Calculated properties

Within PET-OMAD-S (machine-learned potential), trigonal Ga2AlPSb2 (P3m1, No. 156) is found to have an elastic constant C44 of 25.87 GPa.
Within DFT-PBE, a sheet of InGaS2 is found to have an ionization energy of 6.33 eV.
Within DFT-r2SCAN, monoclinic magnesium cadmium mercury sulfide MgCd2Hg3S6 (Cm, No. 8) is found to have a mean distance from Cd to its 4 nearest neighbours of 2.551 Å and a mean distance from Mg to its 4 nearest neighbours of 2.460 Å.
Within DFT-PBE, the (010) surface plane of orthorhombic zirconium platinum silicide ZrPtSi2 (Pmc21, No. 26) (film 20.8 angstroms in thickness) is found to have a work function of 3.02 eV.
Within vdW-DF-cx, Au substituting for Zn (site 1 of 2) in CdZn2In2O6 (R3m) (1 in 8) (remark: doubtful: it includes the strain energy of another functional's geometry) is found to have a substitution energy of 4.41 eV.
The (100) surface plane of tetragonal tantalum selenide Ta2Se (P4/nmm, No. 129) (film 6.7 angstroms in thickness) was studied in DFT-r2SCAN, where its work function equals 3.97 eV.
The (100) surface of WRuN (P4/nmm) (5.7 Å film) was studied in PBE+rVV10L (remark: doubtful: it includes the strain energy of another functional's geometry), where its surface energy equals 2.69 J/m2.
A neutral Sn interstitial in Mg2SnSiN4 (I-4) (32-atom cell, from the pure elements) was studied in PW91 (remark: doubtful: it includes the strain energy of another functional's geometry), where its formation energy equals 8.58 eV.